Calculated properties

CH₃NHC(a) → CH₂NHC(a) + H(a) on CoSi₂(110)-Co/Si
functional: harmonic transition-state theory on r²SCAN+rVV10//rev-vdW-DF2
remark: the same calculation in rev-vdW-DF2 missed its lab check on barriers
log10 k_f(200 °C) in s⁻¹: -0.4
log10 k_f(300 °C) in s⁻¹: 1.8
log10 k_f(400 °C) in s⁻¹: 3.3
log10 of the reverse reaction rate per site in s⁻¹ at unit coverages and 300 °C: 3.4

the gas-phase ligand exchange Ru(EtCp)(dmpd) + AlCl3 → Ru(dmpd)Cl + Al(EtCp)Cl2, dmpd: 2,4-dimethylpentadienyl
functional: PW6B95-D3(BJ)//ωB97X-D3(BJ)
remark: not checked against measurements
heat of reaction ΔH at 298 K: 183.0 kJ mol⁻¹

gas-phase protolysis Rh(CH2CHCHCH2)Cp + CH3C(O)OH → Rh(CH2CHCHCH2)(CH3C(O)O) + CpH
functional: transition-state theory with Eckart tunneling on PBE0-D3(BJ)//ωB97X-D3(BJ)
remark: the same calculation in ωB97M-V missed its lab check on rates
log10 of the high-pressure-limit rate constant (cm³ molecule⁻¹ s⁻¹) at 100 °C: -30.3
log10 of the high-pressure-limit rate constant (cm³ molecule⁻¹ s⁻¹) at 200 °C: -27.1
log10 of the high-pressure-limit rate constant (cm³ molecule⁻¹ s⁻¹) at 300 °C: -25.0
log10 of the high-pressure-limit rate constant (cm³ molecule⁻¹ s⁻¹) at 400 °C: -23.5

hydroxylated m-HfO₂(1̄11) with terminal and bridging OH coverages of 2.3 and 2.3 nm⁻², C atom (in C7H9Ru; bonded to H, 2 C and Ru; one of 4 alike) of the adsorbed product of the step O-H* + Ru(EtCp)(dmpd) → O-Ru(EtCp)* + Hdmpd (dmpd = 2,4-dimethylpentadienyl), areal coverage of 0.76 per square nanometer
functional: PBEsol ΔSCF on r²SCAN+rVV10 geometries
remark: not checked against measurements; the product may have lower forms
core-level C 1s binding-energy shift (relative to C bonded to H, 2 C and Ru in gaseous Ru(EtCp)(dmpd), C-C 1.43 Å, C-Ru 2.22 Å): 0.02 eV

surface reaction N₂O_ads → NO_ads + N_ads on Mo(110) with 1.7 × 10¹⁴ cm⁻² of preadsorbed C₆H₆, in-plane cell area 1.75 nm²
functional: RPBE//rev-vdW-DF2
remark: the barrier may be too high, as the path starts above the reactants' lowest state; the layer rearranges into a higher form than its reference, and a lower one may exist; a lower path, on which other bonds change too, may exist; the clean surface's cell may differ in width; the clean surface's value is doubtful
change in transition-state energy from the clean surface, with both energies relative to the gas: 0.26 eV

SiF adsorbed on the O-precovered (12.1 nm⁻²), Si-terminated (112) surface of tetragonal WSi₂, in-plane cell area 1.24 nm²
functional: rev-vdW-DF2
remark: this method missed its lab check on clean surfaces; the surface itself rearranges; the layer rearranges into a higher form than its reference, and a lower one may exist; an adsorbed state may be short-lived; may include a further rebuilding of the surface
formation energy referenced to gas-phase HF, SiH₄ and H₂: -0.71 eV
shift in adsorption energy vs. the clean surface (positive if weaker): 0.58 eV

oxygen vacancy with an added chlorine atom near the interface of monoclinic HfO₂(001) deposited on amorphous SiO₂, 0.7 Å from interface 1, on the monoclinic HfO₂ side
functional: DFT-HSE06
remark: one site in one model; the defect moves or rebonds away from this site; this method missed its lab check
CTL (+1/0) relative to the m-HfO₂ VBM: 5.21 eV

dissociation of adsorbed CH₃CH₂OH into adsorbed CH₃CH₂O and H on O-precovered Ru(0001) (9.8 O atoms per nm²), in-plane cell area 1.02 nm²
functional: optB88-vdW//rev-vdW-DF2
remark: not checked against measurements
Δ_rE for separately adsorbed species: 0.46 eV

amorphous SiO₂ with a surface OH concentration of 4.1 per nm², reaction O-H* + O-GeI3* → (O)2GeI2* + HI (later ligand exchange; following O-H* + GeI4 → O-GeI3* + HI; the grafted Ge is bonded to one O of the surface), A = 1.45 nm² per surface cell
functional: ωB97M-V//r²SCAN+rVV10 with a CCSD(T) cluster correction
remark: r2SCAN+rVV10 missed its lab check on barriers; one patch of a glass that a learned potential made
activation energy: 1.59 eV
activation energy of the reverse reaction starting from the adsorbed products: 0.96 eV

amorphous In-Ga-Zn-O (In:Ga:Zn = 5:1:6), In atom (bonded to 5 O; 3.16 Å from the defect) at interstitial H (charge -1; as a hydroxyl; nearest metals Zn at 2.3 Å, Zn at 2.4 Å, Zn at 2.5 Å, In at 2.9 Å and Zn at 2.9 Å)
functional: LAK on r²SCAN geometries
remark: such values missed their lab check, which had only other elements; a learned potential made the glass; it may ionize in a larger cell; metals trap two of the electrons, and in HSE06 such forms are almost never as stable as charge +1; includes a lasting rearrangement of the glass
quadrupole coupling constant C_Q of ¹¹⁵In: 244 MHz

substrate-free brookite-type TiO₂ film ((210) orientation, 4 cation layers), indexed with a = 9.2 Å, b = 5.4 Å, c = 5.1 Å, coverage of 4 H₂O per 73 Å² on each surface
functional: one-shot HSE06 on r²SCAN+rVV10 orbitals and geometries
remark: not checked against measurements; sensitive to the arrangement of H
IP − IP_bare (each from the bulk valence band edge and averaged over both faces): -0.33 eV

adsorbed atomic N on (2×1) Ge(100) in which every dimer has one SH at one end and one H at the other, the SH ends all on the same side of the row, surface concentration 0.78E14 cm-2
functional: r²SCAN+rVV10
remark: at best metastable, as a reacted form is lower in r2SCAN+rVV10; a bond of the surface opens
shortest N_ads–Ge_surf bond distance: 1.81 angstrom